Simulation summary

[r2SCAN+rVV10] CaCI [C2/m]: magnetization M = 0.00 μB per atom
[r²SCAN] Ga₂Ge₇ [P4̄3m]: volumetric mass density = 5.23 g cm⁻³, energy relative to competing phases = 184 meV/atom, cohesive energy (E_coh) = 3.46 eV atom⁻¹, density of states at the Fermi level = 0.13 per eV per atom
[r2SCAN+U] HgNi₃O₄ [P6₃/mmc], (101̄0) surface: valence band maximum below the vacuum level = 5.33 eV
[r²SCAN] Li₇O₂ [R3̄m]: volumetric mass density = 1.26 g cm⁻³, energy relative to competing phases = 96 meV/atom, cohesive energy (E_coh) = 3.08 eV atom⁻¹, density of states at the Fermi level = 0.17 per eV per atom
[r²SCAN] Mg₂InC [P6₃/mmc]: cell volume per atom = 18.7 Å³/atom
[HSE06] Ag₂WO₄ [Pnnm]: formation energy per atom = -1.26 eV atom⁻¹ [experiment: Ag2WO4 (phase not stated): formation enthalpy = -221.2 kcal/mol (298 K)]
[r²SCAN] NbGe₅ [P1̄], no spin: cell volume per atom = 20.0 Å³/atom
[r2SCAN+U] Cr₄WO₁₂ [C2/c]: volumetric mass density = 3.68 g cm⁻³, energy relative to competing phases = 21 meV/atom
[r²SCAN] Rb₂FeAl₃ [Pmma]: formation energy per atom = -0.02 eV atom⁻¹
[revTPSS] LaIrAs [I4₁md]: magnetization M = 0.00 μB per atom
[r2SCAN+rVV10] In₂BiSb [Cmmm], (100) surface (remark: perhaps lowered by a distortion): surface formation energy = 0.37 J m-2
[r²SCAN] Ba₃SrCu₂Se₄ [P6₃22]: magnetization M = 0.00 μB per atom